First-principles data

## V3AsN (Cmcm)
r2SCANh results
density: 6.53 g/cm³

## Fe14AlGe (Cmmm)
DFT (r2SCAN) results
density: 7.66 g/cm³
energy above competing phases: 30 meV/atom
cohesive energy: 4.60 eV/atom
states at Fermi level: 0.53 per eV per atom

## Hf2Zr3N4 (C2/m)
DFT (r2SCAN) results
density: 9.59 g/cm³
energy above competing phases: 40 meV/atom
cohesive energy: 7.19 eV/atom
states at Fermi level: 0.39 per eV per atom

## Zr2AuZn (Pmmn)
DFT (r2SCAN) results
density: 9.58 g/cm³
cohesive energy: 4.47 eV/atom
states at Fermi level: 0.572 per eV per atom

## AgC6N5H4 (P-1)
r2SCAN+rVV10 results
density: 2.56 g/cm³
energy above competing phases: 303 meV/atom
cohesive energy: 5.02 eV/atom

## TbFe2Al (P-3m1)
DFT (r2SCAN) results
density: 7.33 g/cm³
energy above competing phases: 65 meV/atom
states at Fermi level: 0.60 per eV per atom

## Co3Al2B2 (Cmmm), NM calculation
r2SCAN+rVV10 results
density: 6.29 g/cm³
cohesive energy: 5.33 eV/atom
states at Fermi level: 0.583 per eV per atom

## Ba7GeTa32O88 (P312)
DFT (r2SCAN) results
density: 7.99 g/cm³
energy above competing phases: 18 meV/atom
cohesive energy: 7.22 eV/atom

## Ni6InSi (P4/mmm)
DFT (LDA) results
density: 9.29 g/cm³
energy above competing phases: 23 meV/atom
states at Fermi level: 1.00 per eV per atom

## Y2RhGa (P21/m)
r2SCAN+rVV10 results
density: 6.54 g/cm³
energy above competing phases: 50 meV/atom
cohesive energy: 5.15 eV/atom
states at Fermi level: 0.84 per eV per atom

## Ti4N3 (R-3m)
r2SCAN+rVV10 results
density: 5.22 g/cm³
energy above competing phases: 20 meV/atom
cohesive energy: 6.68 eV/atom
states at Fermi level: 0.49 per eV per atom

## D022 VNi3
DFT (r2SCAN) results
density: 8.68 g/cm³
energy above competing phases: -47 meV/atom
cohesive energy: 4.88 eV/atom
states at Fermi level: 0.55 per eV per atom